Q: What does HSE06 (partly with r2SCAN force constants) + T-matrix and Boltzmann transport give for H_{N} in beta-trisilicon tetranitride (1 × 10²⁰ cm⁻³ uncharged defects, N sublattice (2c, on the C3 axis), H displaced from the ideal site on relaxation, orientation-averaged) (remark: the same calculation in r2SCAN missed its lab check; this method makes the pure crystal's conductivity far too high; rough, as an atom is too loosely held to be harmonic)?
A: The 300 K thermal resistivity rise due to defects is 7.7 m K/kW.